Simulation summary

We ran PBEsol on Y4AsS3 (I4/mmm) and found that its lowest zone-centre optic mode frequency (negative when imaginary) is 95.67 1/cm, its 300 K lattice-scattering resistivity in the basal plane is 19.11 uOhm cm, its phonon-induced electrical resistivity in the c direction at 300 K is 20.74 uOhm cm, its electron-phonon mass enhancement parameter λ is 0.437 and its electron MFP at 300 K is 6.651 nm.
When MnCu2SiSe4 (I-42m, tetragonal) is calculated with LC-ωPBE, the lowest zone-centre optic mode frequency (negative when imaginary) is 60.12 1/cm.
We ran r2SCAN on C15 YIr2 (Fd-3m) and found that its lowest zone-centre optic mode frequency (negative when imaginary) is 55.54 1/cm.
When Al2BAs3 (P3m1) (at 1.5 GPa) is calculated with PBEsol, the lowest zone-centre optic mode frequency (negative when imaginary) is 59.26 1/cm, the mean phonon thermal conductivity κ_ph at a temperature of 300 K is 31.11 W/m-K, the phonon thermal conductivity perpendicular to the c-axis at 300 K is 33.61 W/m-K, the lattice thermal conductivity κ_L along c at 300 K is 26.09 W/m-K and the mean κ_lat of the monoisotopic crystal at T = 300 K is 31.30 W/m-K.
We ran LDA on L12 SnPd3 (+1.5% equibiaxial strain in (111), other strain components zero) and found that its lowest zone-centre optic mode frequency (negative when imaginary) is 104.0 1/cm.
When Zr2N2Se (P63/mmc) (+0.5% biaxial strain in the (0001) plane) is calculated with HSE06, the lowest zone-centre optic mode frequency (negative when imaginary) is 72.33 1/cm.
When NaCl-type scandium monoselenide (-1% (001) biaxial strain) is calculated with HSE06, the lowest zone-centre optic mode frequency (negative when imaginary) is 241.0 1/cm.
When Zn2Cd4SeS3Te2 (C2, monoclinic) (-4.5% (001) biaxial strain) is calculated with Stillinger-Weber (force field), the lowest zone-centre optic mode frequency (negative when imaginary) is 77.42 1/cm.
When ZnSeF (C2) (+2.4% biaxial strain in the (001) plane, other dimensions held) is calculated with r2SCAN, the lowest zone-centre optic mode frequency (negative when imaginary) is 67.58 1/cm.
When Au4PdSr (P-6m2, hexagonal) is calculated with HSE06, the lowest zone-centre optic mode frequency (negative when imaginary) is 51.07 1/cm.
When AuTa (P4/nmm, tetragonal) (uniaxially strained by -1.2% along [100]) is calculated with HSE06, the lowest zone-centre optic mode frequency (negative when imaginary) is 48.51 1/cm.
We ran LDA on CdSiN2 (I-42d, tetragonal) (+1.2% (001) biaxial strain) and found that its lowest zone-centre optic mode frequency (negative when imaginary) is 124.8 1/cm, its orientationally averaged electronic relative permittivity ε_r,∞ is 5.760, its orientationally averaged refractive index in the long-wavelength limit is 2.400 and its birefringence (n_e − n_o) is -0.075.
When Zn2Mg2SSe3 (P3m1, trigonal) is calculated with HSE06, the lowest zone-centre optic mode frequency (negative when imaginary) is 41.06 1/cm.
We ran HSE06 on AlZnPdRh (P4mm, tetragonal) (uniaxially strained by -1.5% along [110]) and found that its lowest zone-centre optic mode frequency (negative when imaginary) is 118.2 1/cm.
When AlGa2LuO6 (R-3, rhombohedral) is calculated with r2SCAN, the lowest zone-centre optic mode frequency (negative when imaginary) is 92.30 1/cm.
We ran r2SCAN+rVV10 on NiCoS2 (P-4m2) (remark: not the ground state) and found that its lowest zone-centre optic mode frequency (negative when imaginary) is 170.4 1/cm.
When CrTa5 (P4/mmm, tetragonal) is calculated with HSE06, the lowest zone-centre optic mode frequency (negative when imaginary) is 31.78 1/cm.
When Al3B2N4Sb (R3m) is calculated with MACE-MPA-0 (machine-learned potential), the lowest zone-centre optic mode frequency (negative when imaginary) is 37.11 1/cm.
When MgCaS2 (Cmcm, orthorhombic) is calculated with PBEsol, the lowest zone-centre optic mode frequency (negative when imaginary) is 82.54 1/cm, the orientationally averaged electronic relative permittivity ε_r,∞ is 4.971 and the orientationally averaged refractive index in the long-wavelength limit is 2.229.
We ran LDA on IrTeI (P3m1, trigonal) and found that its lowest zone-centre optic mode frequency (negative when imaginary) is 125.9 1/cm.
When Sr2CuAl (R3m) is calculated with PET-OMat-S (machine-learned potential), the lowest zone-centre optic mode frequency (negative when imaginary) is 68.52 1/cm.
We ran PBEsol on δ′-niobium(III) nitride (uniaxially strained by -1.5% along [1-100]) and found that its lowest zone-centre optic mode frequency (negative when imaginary) is 177.6 1/cm.
We ran HISS on Ag2Cu2TiS4 (I-42m) and found that its lowest zone-centre optic mode frequency (negative when imaginary) is 51.04 1/cm.
We ran r2SCAN on SnLa4Ge3 (Cm, monoclinic) (-3% equibiaxial strain in (010), other strain components zero) and found that its lowest zone-centre optic mode frequency (negative when imaginary) is 64.90 1/cm.